DFT results

compound; case; functional; remark; result
clean Si(001)-2×1, with one As atom just under the site; reaction AsH3(g) → AsH2* + H* (dissociative adsorption) at the two atoms of one dimer (bare Si and bare Si), 2.36 nm² cell; transition-state theory on HSE06-D3(BJ)//r²SCAN+rVV10; "r2SCAN+rVV10 missed its lab check on barriers; its electronic state is in doubt"; base-10 logarithm of the rate constant (s⁻¹) at 1000 °C, with the adsorbed state as the initial state 10.1
otherwise Cl-covered Si(001) with a (2×1) reconstruction; reaction AsH3(g) → AsH2* + H* (dissociative adsorption) at the two atoms of one dimer (bare Si and bare Si), 2.36 nm² cell; transition-state theory on HSE06-D3(BJ)//r²SCAN+rVV10; r2SCAN+rVV10 missed its lab check on barriers; "base-10 logarithm of the rate constant (s⁻¹) at 400 °C, with the adsorbed state as the initial state 8.8; base-10 logarithm of the rate constant (s⁻¹) at 600 °C, with the adsorbed state as the initial state 9.7; base-10 logarithm of the rate constant (s⁻¹) at 800 °C, with the adsorbed state as the initial state 10.2; base-10 logarithm of the rate constant (s⁻¹) at 1000 °C, with the adsorbed state as the initial state 10.6"
OH-covered SiO₂ (101) surface (α-cristobalite model) with 4.9 (Si-O)3Si-OH groups per nm²; etch step (*O)3Si(OH) + HF(g) + MeOH(g) → (*O)3SiF + CH3OH(g) + H2O(g) (HF replacing OH, with MeOH as the proton's relay), 1.63 nm² cell; transition-state theory on r²SCAN+rVV10; "this method missed its lab check on barriers; the products lie above the transition state"; "base-10 logarithm of the forward rate constant in s⁻¹ at 25 °C, with the adsorbed state as the initial state -3.2; base-10 logarithm of the forward rate constant in s⁻¹ at 250 °C, with the adsorbed state as the initial state 3.2; base-10 logarithm of the forward rate constant in s⁻¹ at 600 °C, with the adsorbed state as the initial state 6.5"
otherwise H-covered Si(001) with a (2×1) reconstruction; "reaction PH3(g) → PH2* + H* (dissociative adsorption; PH2 goes to the Si atom and H to the Ge atom) at the two atoms of one dimer (bare Si and bare Ge), 2.36 nm² cell"; transition-state theory on r²SCAN+rVV10; this method missed its lab check on barriers; base-10 logarithm of the rate constant (s⁻¹) at 1000 °C, with the adsorbed state as the initial state 10.0
hydroxylated monoclinic ZrO2(-111), with 2.3 terminal OH, 2.3 bridging OH and 2.3 H2O per nm²; reaction O-H* + HfCl4 → O-HfCl3* + HCl (first ligand exchange), 1.33 nm² cell; transition-state theory on HSE06-D3(BJ)//r²SCAN+rVV10; "r2SCAN+rVV10 missed its lab check on barriers; a higher saddle may lie on the way; a lower path may exist; other bonds change too"; "log_10 k(100 °C) for barrier crossing by the adsorbed reactant (k in s⁻¹) -7.0; log_10 k(200 °C) for barrier crossing by the adsorbed reactant (k in s⁻¹) -2.8; log_10 k(300 °C) for barrier crossing by the adsorbed reactant (k in s⁻¹) 0.0; log_10 k(400 °C) for barrier crossing by the adsorbed reactant (k in s⁻¹) 1.9"
β-Si₃N₄(0001) with NH₂ at 6.0 × 10¹⁴ cm⁻² and NH at 6.0 × 10¹⁴ cm⁻²; reaction N-H* + SiH2Cl2 → N-SiHCl2* + H2 (first ligand exchange), 1.50 nm² cell; transition-state theory on HSE06-D3(BJ)//r²SCAN+rVV10 with a CCSD(T) cluster correction; "r2SCAN+rVV10 missed its lab check on barriers; other bonds change too"; "log_10 k(300 °C) for barrier crossing by the adsorbed reactant (k in s⁻¹) 0.4; log_10 k(400 °C) for barrier crossing by the adsorbed reactant (k in s⁻¹) 2.1"
AlN(112̄0) surface without adsorbates; reaction In (adatom) + Al (top layer) → In (top layer) + Al (adatom) (an adatom's exchange into the top layer), 1.07 nm² cell; transition-state theory on RPBE//r²SCAN+rVV10; not checked against measurements; "common logarithm of the rate constant in s⁻¹ for going from an intermediate over the barrier at 1100 °C 1.1; common logarithm of the rate constant in s⁻¹ for going from an intermediate over the barrier at 1350 °C 3.0; common logarithm of the rate constant in s⁻¹ for going from an intermediate over the barrier at 1600 °C 4.3"
otherwise clean In0.5Ga0.5P(110); reaction CH3* + H* → CH4(g) (recombinative desorption) at two bonded surface atoms (Ga-CH3 and P-H), 1.36 nm² cell; transition-state theory on HSE06-D3(BJ)//r²SCAN+rVV10; "r2SCAN+rVV10 missed its lab check on barriers; a higher saddle may lie on the way; one random arrangement of the alloy"; "base-10 logarithm of the barrier-crossing rate constant in s⁻¹ at 400 °C -0.1; base-10 logarithm of the barrier-crossing rate constant in s⁻¹ at 550 °C 2.3; base-10 logarithm of the barrier-crossing rate constant in s⁻¹ at 700 °C 4.0"
amorphous InGaZnO4 with 6.9 OH per nm²; "reaction O-H* + O-SiH2Cl* → (O)2SiH2* + HCl (later ligand exchange; following O-H* + SiH2Cl2 → O-SiH2Cl* + HCl; the grafted Si is bonded to one O of the surface), 1.16 nm² cell"; transition-state theory on rev-vdW-DF2//r²SCAN+rVV10; "r2SCAN+rVV10 missed its lab check on barriers; may be largely strain; one patch of a glass that a learned potential made"; "base-10 logarithm of the barrier-crossing rate constant in s⁻¹ at 100 °C 1.7; base-10 logarithm of the barrier-crossing rate constant in s⁻¹ at 200 °C 3.6; base-10 logarithm of the barrier-crossing rate constant in s⁻¹ at 300 °C 4.9; base-10 logarithm of the barrier-crossing rate constant in s⁻¹ at 400 °C 5.8"
bare Cu(111) surface; "reaction F* + H* → HF (ligand's removal by adsorbed hydrogen; following HF → F* + H*), 0.88 nm² cell"; transition-state theory on RPBE//r²SCAN+rVV10; not checked against measurements; "base-10 logarithm of the barrier-crossing rate constant in s⁻¹ at 100 °C 1.9; base-10 logarithm of the barrier-crossing rate constant in s⁻¹ at 200 °C 4.5; base-10 logarithm of the barrier-crossing rate constant in s⁻¹ at 300 °C 6.3; base-10 logarithm of the barrier-crossing rate constant in s⁻¹ at 400 °C 7.5"
hydroxylated monoclinic HfO2(-111), with 2.3 terminal OH and 2.3 bridging OH per nm²; "reaction O-H* + O-ZnEt* → (O)2Zn* + C2H6 (later ligand exchange; following O-H* + ZnEt2 → O-ZnEt* + C2H6; the grafted Zn is bonded to one O and one OH of the surface), 1.31 nm² cell"; transition-state theory on HSE06-D3(BJ)//r²SCAN+rVV10; r2SCAN+rVV10 missed its lab check on barriers; "base-10 logarithm of the barrier-crossing rate constant in s⁻¹ at 100 °C -10.4; base-10 logarithm of the barrier-crossing rate constant in s⁻¹ at 200 °C -5.6; base-10 logarithm of the barrier-crossing rate constant in s⁻¹ at 300 °C -2.5; base-10 logarithm of the barrier-crossing rate constant in s⁻¹ at 400 °C -0.2"
GaN(112̄0) surface without adsorbates; reaction Zn (adatom) + Ga (top layer) → Zn (top layer) + Ga (adatom) (an adatom's exchange into the top layer), 1.14 nm² cell; transition-state theory on ωB97M-V//r²SCAN+rVV10; not checked against measurements; "base-10 logarithm of the barrier-crossing rate constant in s⁻¹ at 700 °C 3.3; base-10 logarithm of the barrier-crossing rate constant in s⁻¹ at 900 °C 5.0; base-10 logarithm of the barrier-crossing rate constant in s⁻¹ at 1100 °C 6.2"
clean Si(001)-2×1 at an in-plane strain of −3.0%; "reaction Al (second layer) + Si (top layer) → Al (top layer) + Si (second layer) (direct exchange between the top two layers; the two bonded atoms swap places directly, with no adatom or vacancy to help), 2.22 nm² cell"; transition-state theory on RPBE//r²SCAN+rVV10; "not checked against measurements; its electronic state is in doubt; the reference surface relaxed to a lower form"; "base-10 logarithm of the barrier-crossing rate constant in s⁻¹ at 400 °C 7.2; base-10 logarithm of the barrier-crossing rate constant in s⁻¹ at 600 °C 8.7; base-10 logarithm of the barrier-crossing rate constant in s⁻¹ at 800 °C 9.6; base-10 logarithm of the barrier-crossing rate constant in s⁻¹ at 1000 °C 10.2"
hydroxylated (010) surface of β-Ga₂O₃ with terminal and bridging OH densities of 5.8 and 5.8 nm⁻², respectively; "reaction O-H* + InMe2(dmp) → O-InMe(dmp)* + CH4 (first ligand exchange; dmp = 3-dimethylaminopropyl), 1.37 nm² cell"; transition-state theory on rev-vdW-DF2//r²SCAN+rVV10; "r2SCAN+rVV10 missed its lab check on barriers; a higher saddle may lie on the way; a lower path may exist"; "base-10 logarithm of the rate constant (s⁻¹) at 100 °C, with the adsorbed state as the initial state 5.5; base-10 logarithm of the rate constant (s⁻¹) at 200 °C, with the adsorbed state as the initial state 6.9; base-10 logarithm of the rate constant (s⁻¹) at 300 °C, with the adsorbed state as the initial state 7.8; base-10 logarithm of the rate constant (s⁻¹) at 400 °C, with the adsorbed state as the initial state 8.4"
otherwise hydrogen-covered GaN(0001) surface; reaction CH3* + H* → CH4(g) (recombinative desorption) at two neighbouring top atoms (Sc-CH3 and Ga-H), H on three top atoms in four, 1.05 nm² cell; transition-state theory on ωB97M-V//r²SCAN+rVV10; r2SCAN+rVV10 missed its lab check on barriers; "base-10 logarithm of the barrier-crossing rate constant in s⁻¹ at 700 °C 3.8; base-10 logarithm of the barrier-crossing rate constant in s⁻¹ at 900 °C 5.4; base-10 logarithm of the barrier-crossing rate constant in s⁻¹ at 1100 °C 6.5"
unpassivated GaAs(110) surface; reaction MoO2Cl2 → MoO2Cl* + Cl* (dissociative adsorption), 1.35 nm² cell; transition-state theory on RPBE//r²SCAN+rVV10; r2SCAN+rVV10 missed its lab check on barriers; base-10 logarithm of the rate constant (s⁻¹) at 100 °C, with the adsorbed state as the initial state 7.5